Computed values

Formula & Symmetry & Functional & Formation energy [eV/atom] \\
\hline
RbCrVS$_{3}$ & P2$_{1}$/m & r2SCAN & -1.21 \\
AlSnSe$_{2}$ & I4/mcm & r²SCAN+rVV10 & -0.67 \\
Ag2PdAuCl8 & P-1 & r²SCAN+rVV10 & -0.59 \\
CrPHS & R3m & r²SCAN+rVV10 & -0.36 \\